First-principles data

FeNbSe3 (10-11) in #163
functional: r²SCAN+rVV10
remark: perhaps lowered by a distortion
surface energy: 0.52 J/m2

Ag8Zn3Sc4ZrF28 (01-1) in #1
functional: r2SCAN
surface energy: 0.43 J/m2

Ba3IrO6 in #12
functional: r2SCAN
density: 6.91 g/cm³
energy above competing phases: -8 meV/atom
cohesive energy: 5.25 eV/atom

TiTa3Co2 in #42
functional: r2SCAN
energy of formation: -0.17 eV/atom

B3 BeS
functional: DD-r²SCANH
excess of the least direct gap over the band gap by DD-r2SCANH: 2.80 eV

Lu24Cu7FeO48 in #2
functional: r²SCAN+U
density: 9.29 g/cm³
energy above competing phases: 41 meV/atom

La2Mg2Sb3 in C2/m
functional: r²SCAN+rVV10
remark: another defect is cheaper
energy of the cheapest swap of two unlike atoms: 1.62 eV

Gd(CN2)Cl in P21/m
functional: HSE06
calculated least direct gap: 4.95 eV
calculated band gap with spin-orbit coupling: 4.45 eV

CsK2Au3Sb2 in R-3m, (0001) surface
functional: r²SCAN+rVV10
ionization energy: 2.94 eV

BaMg15C8 in #216
functional: r²SCANh
energy of formation: 0.33 eV/atom

Fe3Al2Si3 in #2, N at an interstitial site
functional: the study of a defect (r²SCAN, against HSE06's band edges)
defect's formation energy in mid-gap, under the growth that favours it: 3.62 eV
interstitial's formation energy in mid-gap, from its element: 0.62 eV

RhAsS in P213
functional: HSE06
calculated least direct gap: 2.26 eV
calculated band gap with spin-orbit coupling: 1.88 eV
observed: RhAsS (phase not stated): band gap 1.2 eV

BiTiNbO6 in #33
functional: HSE06
net moment: 0.00 μB/atom

ZrMoO5 in #15
functional: r2SCAN
net moment: 0.00 μB/atom

C4H6ON2S2 in #2
functional: HSE06
calculated band gap: 3.74 eV

Nb3Al2C (110) in #213
functional: RPBE
adsorption energy of H by RPBE: -0.851 eV